{"formula": "fluorine substituting for oxygen in amorphous indium gallium zinc oxide (In:Ga:Zn = 2:1:1)", "case": "mean over sites, Fermi level at the conduction band minimum, against ½F2 and ½O2", "xc": "r2SCAN meta-GGA", "remark": "a learned potential made the glass; not checked against measurements; the sites that gave a value needn't be typical; some sites trap no further electrons; some of its traps are shallow in r2SCAN, and may ionise in a larger cell", "ΔEf (charge -1) [eV]": 0.87}
{"formula": "fluorine interstitial in a-InGaZnO4", "case": "site of a threefold-coordinated fluoride anion at charge -1, F bound to Zn at 2.03 and 2.06 Å and In at 2.23 Å, EF at the bottom of the conduction band, ½F2 reference", "xc": "DD-PBE0", "remark": "a learned potential made the glass; not checked against measurements; one site in one model", "ΔEf (charge -1) [eV]": -4.01}